{"formula": "TaNbMo2C2", "sg": "P3m1", "case": "neutral C vacancy (next to 3 Mo and 3 Ta), 24-atom cell", "xc": "DFT-HSE06", "density of states N(E) averaged over approximately EF ± 0.4 eV [states/eV per atom]": 0.407}
{"formula": "SnGaRu2Sc4", "sg": "R-3m, No. 166", "case": "Al_Ga, 1 out of 4", "xc": "OFR2", "density of states N(E) averaged over approximately EF ± 0.4 eV [states/eV per atom]": 0.508}
{"formula": "La2Ni3GaGe4", "sg": "P-4m2", "case": "neutral Ge interstitial, 30-atom cell", "xc": "DFT-HSE06", "density of states N(E) averaged over approximately EF ± 0.4 eV [states/eV per atom]": 0.286}
{"formula": "InMg2N", "sg": "R-3m, No. 166", "case": "v_In^0, 28-atom supercell", "xc": "SCAN", "density of states N(E) averaged over approximately EF ± 0.4 eV [states/eV per atom]": 0.249}
{"formula": "HfPdSb", "sg": "P-62m", "xc": "N12", "density of states N(E) averaged over approximately EF ± 0.4 eV [states/eV per atom]": 0.614}
{"formula": "Ti3Nb2Al2C3", "sg": "R-3m", "case": "neutral Nb vacancy, 40-atom cell", "xc": "v2-sregTM", "density of states N(E) averaged over approximately EF ± 0.4 eV [states/eV per atom]": 0.403}
{"formula": "A15 AuTi3", "case": "Ag_Ti, 1 out of 24", "xc": "r2SCAN+SOC", "density of states N(E) averaged over approximately EF ± 0.4 eV [states/eV per atom]": 0.992}
{"formula": "YRuGa", "sg": "P-6m2", "case": "neutral Ga vacancy, 36-atom cell", "xc": "DFT-PBEsol", "density of states N(E) averaged over approximately EF ± 0.4 eV [states/eV per atom]": 0.634}
{"formula": "SnNi3", "sg": "P63/mmc, No. 194", "case": "Ag_Sn, 1 out of 6", "xc": "DFT-PBEsol", "density of states N(E) averaged over approximately EF ± 0.4 eV [states/eV per atom]": 1.156}
{"formula": "FeNi2GeO6", "sg": "R3", "case": "neutral Ge vacancy, 40-atom cell", "xc": "MS1", "density of states N(E) averaged over approximately EF ± 0.4 eV [states/eV per atom]": 0.179, "spin polarization P close to the Fermi level [%]": 78.24, "total spin magnetic moment of the cell [μ_B]": 28, "maximum spin magnetic moment on a single atom [μ_B]": 4.108}
{"formula": "BiNiSe", "sg": "P213, No. 198", "case": "Bi_Ni^0, 24-atom supercell", "xc": "DFT-PBEsol", "density of states N(E) averaged over approximately EF ± 0.4 eV [states/eV per atom]": 0.435}
{"formula": "Al6CuPt2", "sg": "Immm, No. 71", "xc": "DFT-PBEsol", "density of states N(E) averaged over approximately EF ± 0.4 eV [states/eV per atom]": 0.394}
{"formula": "ordered Hf0.5Ti0.5NbO4", "sg": "Cmm2, No. 35", "xc": "DFT-r2SCAN", "density of states N(E) averaged over approximately EF ± 0.4 eV [states/eV per atom]": 0.350, "spin polarization P close to the Fermi level [%]": 79.03, "maximum spin magnetic moment on a single atom [μ_B]": 0.653}
{"formula": "InCa5", "sg": "P4/mmm, No. 123", "case": "Ag_In, 1 out of 4", "xc": "mBEEF", "density of states N(E) averaged over approximately EF ± 0.4 eV [states/eV per atom]": 0.837}
{"formula": "BiGd6O12", "sg": "R-3, No. 148", "xc": "DFT-r2SCAN", "density of states N(E) averaged over approximately EF ± 0.4 eV [states/eV per atom]": 0.247, "spin polarization P close to the Fermi level [%]": 93.67, "maximum spin magnetic moment on a single atom [μ_B]": 6.884}
{"formula": "Ni7HfAs2", "sg": "I4/mmm, No. 139", "xc": "MVS", "density of states N(E) averaged over approximately EF ± 0.4 eV [states/eV per atom]": 0.469}